Crystal; Space group; Case; Method; Calculated band gap [eV]; experiment
CdMgO2; Pmmn, #59; -; hybrid DFT (HSE06); 2.56; -
As3GaIn3P(010); Cm, #8; 10.5 Å film; hybrid DFT (HSE06); 1.49; -
rutile magnesium fluoride(110); P42/mnm, #136; 13.1 Å film; HSE12; 8.83; bulk MgF2 (P42/mnm): band gap 12.2 eV
Hg2Mg3SSe2Te2; Pm, #6; -; r²SCANh; 0.66; -
Br2Pb3Se2; P-1, #2; -; hybrid DFT (HSE06); 1.76; Br2Pb3Se2 (cubic): band gap 1.48 eV
PtSn2; P21/c; (100) surface, 12.1 Å film; hybrid DFT (HSE06); 0.00; -
Zr2Mo3Ir; P63/mmc; -; DFT-PBEsol; 0.00; -
Au12Ge; Im-3; (001) surface, 3.8 Å film; hybrid DFT (HSE06); 0.00; -